Simulation summary

(001) silicon with Hf₀.₅Zr₀.₅O₂ over an interlayer of SiO₂, Si dangling bond (backed by two Si and one O) (charge 0; spin moment 1 μB; 0.5 Å into the Si from the Si/SiO2 interface at the channel's lower face; nearest its centre are Si at 0.0 Å, O at 1.6 Å and Si at 2.3 Å) in a stack by PBEsol on HSE06 geometries (remark: atoms' shifts narrowly missed their lab check; one small model of the interface) => defect-induced initial-state Si 2p binding-energy shift averaged over 2 atoms 4.3 Å from the defect center 0.01 eV
GaN(11̄00)–SiO₂ interface structure, O vacancy (charge +2; 4.3 Å into the amorphous SiO2 from the interface; nearest its centre are O at 2.3 Å, O at 2.6 Å and O at 2.6 Å) in a stack by PBEsol on HSE06 geometries (remark: atoms' shifts narrowly missed their lab check; one small model of the interface) => defect-induced chemical shift of the silicon 2p binding energy (initial state, one atom, lower-valued of 2 environments at 3.4 Å from the defect centre) 1.07 eV, defect-induced initial-state Si 2p binding-energy shift for one atom 3.4 Å from the defect center (higher-valued of 2 site types at that distance) 1.66 eV, initial-state Si 2p binding energy shift due to the defect, for a single atom 3.5 Å from the defect centre 1.20 eV, initial-state O 1s binding energy shift due to the defect, for a single atom 3.6 Å from the defect centre 1.23 eV, initial-state Si 2p binding energy shift due to the defect, for a single atom 3.7 Å from the defect centre 0.84 eV
monoclinic-phase (001) HfO₂ on top of a-SiO₂, interstitial H (charge -1; 0.5 Å into the amorphous SiO2 from the interface; nearest its centre are H at 0.0 Å, Si at 1.5 Å and Hf at 2.1 Å) in a stack by PBEsol on HSE06 geometries (remark: atoms' shifts narrowly missed their lab check; one small model of the interface) => initial-state Si 2p binding energy shift due to the defect, for a single atom 1.5 Å from the defect centre -0.69 eV, initial-state Hf 4f binding energy shift due to the defect, for a single atom 2.1 Å from the defect centre -0.88 eV, initial-state O 1s binding energy shift due to the defect, for a single atom 2.2 Å from the defect centre -1.57 eV, initial-state O 1s binding energy shift due to the defect, for a single atom 2.3 Å from the defect centre -1.08 eV, initial-state O 1s binding energy shift due to the defect, for a single atom 2.4 Å from the defect centre -0.25 eV, defect-induced chemical shift of the oxygen 1s binding energy (initial state, one atom, lower-valued of 2 environments at 2.6 Å from the defect centre) -0.43 eV
(001)Si/SiO₂ structure, Si dangling bond (backed by three Si, a centre of the Pb family) (charge 0; spin moment 1 μB; 1.0 Å into the Si from the interface; nearest its centre are Si at 0.0 Å, Si at 2.3 Å and Si at 2.4 Å) in a stack by PBEsol on HSE06 geometries (remark: atoms' shifts narrowly missed their lab check; one small model of the interface) => initial-state Si 2p binding energy shift due to the defect, for a single atom 0.0 Å from the defect centre 0.19 eV, initial-state Si 2p binding energy shift due to the defect, for a single atom 2.3 Å from the defect centre 0.02 eV, defect-induced initial-state Si 2p binding-energy shift averaged over 2 atoms 2.4 Å from the defect center 0.04 eV, initial-state O 1s binding energy shift due to the defect, for a single atom 3.3 Å from the defect centre 0.00 eV, defect-induced initial-state O 1s binding-energy shift averaged over 2 atoms 3.4 Å from the defect center 0.01 eV, defect-induced initial-state Si 2p binding-energy shift averaged over 4 atoms 3.8 Å from the defect center 0.01 eV
SiO2 on Si0.75Ge0.25(001) strained to Si, Si dangling bond (backed by two Si and one Ge, a model of the Pb1 centre) with added OH (charge 0; 0.2 Å into the amorphous SiO2 from the interface; nearest its centre are O at 0.5 Å, H at 1.0 Å and Si at 1.3 Å) in a stack by PBEsol on HSE06 geometries (remark: atoms' shifts narrowly missed their lab check; one small model of the interface; the alloy is an ordered stand-in) => initial-state Si 2p binding energy shift due to the defect, for a single atom 4.7 Å from the defect centre 0.03 eV
La-doped HfO2/SiO2 on Si(001), Si dangling bond (backed by two Si and one O) with added Cl (charge 0; 0.4 Å into the amorphous SiO2 from the Si/SiO2 interface at the channel's lower face; nearest its centre are Cl at 1.0 Å, Si at 1.0 Å and O at 2.2 Å) in a stack by PBEsol on HSE06 geometries (remark: atoms' shifts narrowly missed their lab check; one small model of the interface) => initial-state Si 2p binding energy shift due to the defect, for a single atom 1.0 Å from the defect centre 0.61 eV, initial-state O 1s binding energy shift due to the defect, for a single atom 2.2 Å from the defect centre 0.06 eV, defect-induced initial-state Si 2p binding-energy shift averaged over 2 atoms 2.9 Å from the defect center 0.03 eV, initial-state Si 2p binding energy shift due to the defect, for a single atom 3.8 Å from the defect centre 0.01 eV, defect-induced initial-state O 1s binding-energy shift averaged over 2 atoms 3.8 Å from the defect center -0.03 eV, initial-state Si 2p binding energy shift due to the defect, for a single atom 3.9 Å from the defect centre 0.02 eV
Al2O3 on Si(001), interstitial H (charge +1; 7.8 Å into the Si from the interface; nearest its centre are H at 0.0 Å, Si at 1.6 Å and Si at 1.6 Å) in a stack by PBEsol on HSE06 geometries (remark: atoms' shifts narrowly missed their lab check; one small model of the interface) => defect-induced initial-state Si 2p binding-energy shift averaged over 2 atoms 4.1 Å from the defect center 0.32 eV
HfO₂ with an interfacial layer of SiO₂ on Si₀.₅Ge₀.₅(001) strained to match silicon, Si dangling bond (backed by one Ge, one O and one Si) with added OH (charge 0; 0.2 Å into the amorphous SiO2 from the Si0.5Ge0.5/SiO2 interface at the channel's upper face; nearest its centre are O at 0.5 Å, H at 1.0 Å and Si at 1.3 Å) in a stack by PBEsol on HSE06 geometries (remark: atoms' shifts narrowly missed their lab check; one small model of the interface; the alloy is an ordered stand-in) => initial-state Si 2p binding energy shift due to the defect, for a single atom 3.3 Å from the defect centre 0.06 eV, initial-state O 1s binding energy shift due to the defect, for a single atom 3.4 Å from the defect centre 0.10 eV, initial-state Si 2p binding energy shift due to the defect, for a single atom 3.5 Å from the defect centre -0.02 eV, initial-state O 1s binding energy shift due to the defect, for a single atom 3.5 Å from the defect centre -0.04 eV, initial-state O 1s binding energy shift due to the defect, for a single atom 3.6 Å from the defect centre -0.05 eV, initial-state Si 2p binding energy shift due to the defect, for a single atom 3.7 Å from the defect centre 0.11 eV
(001)Si/Si₄O₅N₂ structure, regular Si-Si bond with added F (charge -1; 1.0 Å into the Si from the interface; nearest its centre are F at 0.4 Å, Si at 2.1 Å and O at 2.5 Å) in a stack by PBEsol on HSE06 geometries (remark: atoms' shifts narrowly missed their lab check; one small model of the interface; atoms move off their sites; a bond of the stack has broken) => initial-state Si 2p binding energy shift due to the defect, for a single atom 3.1 Å from the defect centre -0.76 eV, defect-induced chemical shift of the silicon 2p binding energy (initial state, one atom, lower-valued of 2 environments at 3.2 Å from the defect centre) -0.80 eV, defect-induced initial-state Si 2p binding-energy shift for one atom 3.2 Å from the defect center (higher-valued of 2 site types at that distance) -0.25 eV, initial-state Si 2p binding energy shift due to the defect, for a single atom 3.3 Å from the defect centre -0.33 eV, initial-state O 1s binding energy shift due to the defect, for a single atom 3.3 Å from the defect centre -0.44 eV, initial-state Si 2p binding energy shift due to the defect, for a single atom 3.8 Å from the defect centre -0.45 eV
HfO2 on Si(001), Si dangling bond (backed by two Si and one O) with added OH (charge 0; 0.4 Å into the amorphous HfO2 from the interface; nearest its centre are O at 0.5 Å, H at 1.0 Å and Si at 1.3 Å) in a stack by PBEsol on HSE06 geometries (remark: atoms' shifts narrowly missed their lab check; one small model of the interface) => initial-state Si 2p binding energy shift due to the defect, for a single atom 4.0 Å from the defect centre 0.01 eV, initial-state O 1s binding energy shift due to the defect, for a single atom 4.1 Å from the defect centre -0.36 eV, initial-state Hf 4f binding energy shift due to the defect, for a single atom 4.2 Å from the defect centre 0.08 eV, initial-state O 1s binding energy shift due to the defect, for a single atom 4.5 Å from the defect centre 0.05 eV, initial-state Si 2p binding energy shift due to the defect, for a single atom 4.6 Å from the defect centre -0.05 eV, initial-state Si 2p binding energy shift due to the defect, for a single atom 4.9 Å from the defect centre -0.02 eV
amorphous SiO₂ capped with amorphous Al₂O₃, O vacancy with added 2 F (charge 0; 0.2 Å into the amorphous Al2O3 from the interface; nearest its centre are F at 0.9 Å, Si at 1.6 Å and F at 1.7 Å) in a stack by PBEsol on HSE06 geometries (remark: atoms' shifts narrowly missed their lab check; one small model of the interface) => initial-state Si 2p binding energy shift due to the defect, for a single atom 1.6 Å from the defect centre 1.19 eV, initial-state O 1s binding energy shift due to the defect, for a single atom 2.3 Å from the defect centre 0.01 eV, initial-state O 1s binding energy shift due to the defect, for a single atom 2.4 Å from the defect centre 0.10 eV, initial-state Al 2p binding energy shift due to the defect, for a single atom 2.5 Å from the defect centre 1.17 eV, initial-state O 1s binding energy shift due to the defect, for a single atom 2.8 Å from the defect centre 0.28 eV, initial-state O 1s binding energy shift due to the defect, for a single atom 2.9 Å from the defect centre 0.29 eV
commensurately grown Si₀.₅Ge₀.₅ on the (001) surface of silicon, Si vacancy (charge -1; spin moment 1 μB; 0.7 Å into the Si0.5Ge0.5 from the interface; nearest its centre are Si at 2.0 Å, Si at 2.0 Å and Ge at 2.0 Å) in a stack by PBEsol on HSE06 geometries (remark: atoms' shifts narrowly missed their lab check; one small model of the interface) => defect-induced initial-state Si 2p binding-energy shift averaged over 4 atoms 3.8 Å from the defect center -0.23 eV, defect-induced initial-state Si 2p binding-energy shift averaged over 3 atoms 3.9 Å from the defect center -0.34 eV, initial-state Ge 2p binding energy shift due to the defect, for a single atom 3.9 Å from the defect centre -0.33 eV, initial-state Si 2p binding energy shift due to the defect, for a single atom 4.5 Å from the defect centre -0.19 eV
SiO₂/Si₀.₅Ge₀.₅(001) with the substrate at its relaxed lattice constant, Ge dangling bond (backed by two Si and one Ge) (charge 0; spin moment 1 μB; 0.9 Å into the Si0.5Ge0.5 from the interface; nearest its centre are Ge at 0.0 Å, Si at 2.4 Å and Si at 2.4 Å) in a stack by PBEsol on HSE06 geometries (remark: atoms' shifts narrowly missed their lab check; one small model of the interface; the alloy is an ordered stand-in) => defect-induced initial-state Si 2p binding-energy shift averaged over 2 atoms 4.2 Å from the defect center 0.00 eV
SiO₂/4H-SiC(11̄00) stack, O vacancy (charge 0; 2.6 Å into the amorphous SiO2 from the interface; nearest its centre are Si at 1.2 Å, Si at 1.4 Å and O at 2.2 Å) in a stack by PBEsol on HSE06 geometries (remark: atoms' shifts narrowly missed their lab check; one small model of the interface) => initial-state Si 2p binding energy shift due to the defect, for a single atom 1.2 Å from the defect centre -0.08 eV, initial-state Si 2p binding energy shift due to the defect, for a single atom 1.4 Å from the defect centre 0.01 eV, initial-state O 1s binding energy shift due to the defect, for a single atom 2.2 Å from the defect centre 0.05 eV, initial-state O 1s binding energy shift due to the defect, for a single atom 2.3 Å from the defect centre 0.00 eV, initial-state O 1s binding energy shift due to the defect, for a single atom 2.4 Å from the defect centre 0.07 eV, initial-state O 1s binding energy shift due to the defect, for a single atom 2.5 Å from the defect centre 0.00 eV
amorphous InGaZnO₄ capped with amorphous SiO₂, O vacancy with added H and F (charge +2; 0.3 Å into the amorphous InGaZnO4 from the interface; nearest its centre are F at 1.0 Å, Si at 1.4 Å and O at 1.6 Å) in a stack by PBEsol on HSE06 geometries (remark: atoms' shifts narrowly missed their lab check; one small model of the interface; includes a wider rearrangement of the stack) => initial-state Si 2p binding energy shift due to the defect, for a single atom 1.4 Å from the defect centre 1.15 eV, initial-state O 1s binding energy shift due to the defect, for a single atom 1.6 Å from the defect centre 1.87 eV, initial-state O 1s binding energy shift due to the defect, for a single atom 2.5 Å from the defect centre 0.81 eV, initial-state O 1s binding energy shift due to the defect, for a single atom 2.7 Å from the defect centre 0.65 eV, initial-state Zn 2p binding energy shift due to the defect, for a single atom 2.7 Å from the defect centre 0.64 eV, initial-state O 1s binding energy shift due to the defect, for a single atom 2.8 Å from the defect centre 0.82 eV